Computed values

## amorphous In-Zn oxide (In:Zn = 5:1), O atom (bonded to 1 In and 2 Zn; 3.39 Å from the defect) at an O vacancy (charge +2; the missing O was bonded to 1 In and 2 Zn; nearest metals In at 2.4 Å, Zn at 2.4 Å, Zn at 2.7 Å, In at 3.6 Å and In at 3.7 Å)
HSE06 on r2SCAN geometries results
remark: such values missed their lab check; a learned potential made the glass
oxygen-17 quadrupolar coupling C_Q: 3.13 MHz

## a-InGaZnO4 model prepared by cooling at 3 K/ps, O atom (bonded to 2 In, 1 Ga and 1 Zn; to 1 In, 1 Ga and 1 Zn without the defect; 2.44 Å from the defect) at interstitial H (charge -1; as H on metal; nearest metals In at 1.8 Å, Zn at 1.9 Å, Zn at 2.1 Å, Zn at 2.3 Å and In at 3.2 Å)
LAK on r2SCAN geometries results
remark: such values missed their lab check; a learned potential made the glass; usually not the lowest form at this charge; includes a lasting rearrangement of the glass
oxygen-17 quadrupolar coupling C_Q: 3.80 MHz

## amorphous In-Ga-Zn-O (In:Ga:Zn = 1:1:2), O atom (bonded to 2 In and 1 Ga; 3.32 Å from the defect) at interstitial H (charge +1; as a hydroxyl; nearest metals Zn at 2.3 Å, Ga at 2.4 Å, Ga at 2.7 Å, Zn at 2.9 Å and Zn at 3.1 Å)
LAK on r2SCAN geometries results
remark: such values missed their lab check; a learned potential made the glass; includes a lasting rearrangement of the glass
oxygen-17 quadrupolar coupling C_Q: 4.60 MHz

## amorphous Ga-Zn oxide (Ga:Zn = 1:1), O atom (bonded to 2 Ga and 1 Zn; 3.04 Å from the defect) at an O vacancy holding one H (charge -1; as H on metal; the missing O was bonded to 2 Ga and 2 Zn; nearest metals Ga at 1.5 Å, Ga at 1.6 Å, Zn at 1.9 Å, Zn at 2.4 Å and Zn at 2.9 Å)
r²SCAN results
remark: such values missed their lab check; a learned potential made the glass; metals trap two of the electrons, and in HSE06 such forms are almost never as stable as charge +1
oxygen-17 quadrupolar coupling C_Q: 5.16 MHz
asymmetry ηQ of the quadrupole coupling tensor: 0.78

## amorphous In-Ga-Zn oxide (In:Ga:Zn = 4:1:1), O atom (bonded to 3 In; 2.35 Å from the defect) at an O vacancy holding two H (charge 0; as two H on metals; the missing O was bonded to 4 In; nearest metals In at 2.2 Å, In at 2.2 Å, In at 2.2 Å, In at 2.3 Å and In at 3.7 Å)
HSE06 on r2SCAN geometries results
remark: such values missed their lab check; a learned potential made the glass; includes a lasting rearrangement of the glass
oxygen-17 quadrupolar coupling C_Q: 6.47 MHz

## amorphous In-Ga-Zn oxide (In:Ga:Zn = 1:3:2), O atom (bonded to 1 In, 1 Ga and 1 Zn; 2.73 Å from the defect) at interstitial H (charge -1; as a hydroxyl; nearest metals Ga at 2.3 Å, Zn at 2.6 Å, Ga at 2.7 Å, Zn at 2.9 Å and Zn at 3.3 Å)
r²SCAN results
remark: such values missed their lab check; a learned potential made the glass; metals trap two of the electrons, and in HSE06 such forms are almost never as stable as charge +1
oxygen-17 quadrupolar coupling C_Q: 4.04 MHz
asymmetry ηQ of the quadrupole coupling tensor: 0.30

## a-GaZnO (Ga:Zn = 5:1), O atom (bonded to 3 Ga; 2.89 Å from the defect) at interstitial H (charge -1; as H on metal; nearest metals Ga at 1.6 Å, Ga at 2.1 Å, Ga at 3.0 Å, Ga at 3.1 Å and Zn at 3.3 Å)
r²SCAN results
remark: such values missed their lab check; a learned potential made the glass; usually not the lowest form at this charge; includes a lasting rearrangement of the glass
oxygen-17 quadrupolar coupling C_Q: 5.02 MHz
asymmetry ηQ of the quadrupole coupling tensor: 0.32

## amorphous In-Ga-Zn oxide (In:Ga:Zn = 2:1:1), O atom (bonded to 1 In, 1 Ga and 2 Zn at 1.84 to 2.33 Å), defect-free, quenched sample 2
LAK on r2SCAN geometries results
remark: such values missed their lab check; a learned potential made the glass; the sign means little, as η is near 1
oxygen-17 quadrupolar coupling C_Q: 2.47 MHz

## amorphous In-Zn oxide (In:Zn = 1:5), O atom (bonded to 1 In and 3 Zn; 3.65 Å from the defect) at interstitial H (charge -1; as a hydroxyl; nearest metals Zn at 2.3 Å, Zn at 2.3 Å, In at 2.5 Å, Zn at 2.6 Å and Zn at 2.6 Å)
r²SCAN results
remark: such values missed their lab check; a learned potential made the glass; it may ionize in a larger cell; metals trap two of the electrons, and in HSE06 such forms are almost never as stable as charge +1; includes a lasting rearrangement of the glass
oxygen-17 quadrupolar coupling C_Q: -2.51 MHz
asymmetry ηQ of the quadrupole coupling tensor: 0.76

## a-InGaO (In:Ga = 1:1), O atom (bonded to 3 In and 1 Ga at 1.91 to 2.27 Å), no defects, quench #2
r2SCAN with semicore states results
remark: such values missed their lab check; a learned potential made the glass
oxygen-17 quadrupolar coupling C_Q: -0.96 MHz

## amorphous In-Ga-Zn-O (In:Ga:Zn = 2:2:1), O atom (bonded to 2 In, 1 Ga and 1 Zn at 1.85 to 2.35 Å), no defects, quench #3
r²SCAN results
remark: such values missed their lab check; a learned potential made the glass
oxygen-17 quadrupolar coupling C_Q: -1.92 MHz
asymmetry ηQ of the quadrupole coupling tensor: 0.53

## amorphous In-Ga-Zn-O (In:Ga:Zn = 3:1:1), O atom (bonded to 2 In, 1 Ga and 1 Zn; 3.70 Å from the defect) at interstitial H (charge -1; as H on metal; nearest metals Zn at 1.7 Å, In at 1.9 Å, Zn at 2.3 Å, In at 2.7 Å and In at 3.3 Å)
LAK on r2SCAN geometries results
remark: such values missed their lab check; a learned potential made the glass; usually not the lowest form at this charge; includes a lasting rearrangement of the glass
oxygen-17 quadrupolar coupling C_Q: 2.47 MHz